Calculated properties

BF3 on dehydrated amorphous SiO2 with strained, exposed Si and 1.4 free OH/nm², coverage 0.69 per nm², reacted: split into BF2 (on O) and F (on Si), 1 B-F bond opened; HSE06-D3//r2SCAN+rVV10 (remark: the same calculation in r2SCAN+rVV10 missed its lab check; one small patch, and a learned potential made the glass; the surface is metastable, as it has a lower form; other products may be lower); adsorption energy of the reacted state relative to the gas-phase molecule (negative if exothermic): -3.32 eV
HF adsorbed on hydroxylated β-Ga2O3(010), with 5.8 terminal OH and 5.8 bridging OH per nm², coverage 0.73 per nm², reacted: split into F (on Ga) and OH2 (with OH from the surface, unbound), 1 F-H bond opened; RPBE-D3//r2SCAN+rVV10 (remark: not checked against measurements; other products may be lower); adsorption energy of the reacted state relative to the gas-phase molecule (negative if exothermic): -0.99 eV
AlCl3/hydroxylated m-HfO2(001), bridging OH density 7.6 nm⁻², coverage 0.95 per nm², reacted: split into AlCl2 (on Hf and O) and Cl (on Hf), 1 Al-Cl bond opened; HSE06-D3//r2SCAN+rVV10 (remark: not checked against measurements; counts from the monomer, though the vapour can be largely dimers; other products may be lower); adsorption energy of the reacted state relative to the gas-phase molecule (negative if exothermic): -3.52 eV
AlMe3 adsorbed on bare β-Si3N4(0001), coverage 0.67 per nm², reacted: split into Al (on N) and 3 × CH3 (on Si), 3 Al-C bonds opened; HSE06-D3//r2SCAN+rVV10 (remark: not checked against measurements; counts from the monomer, though the vapour can be largely dimers; the surface is metastable, as it has a lower form; other products may be lower); adsorption energy of the reacted state relative to the gas-phase molecule (negative if exothermic): -8.54 eV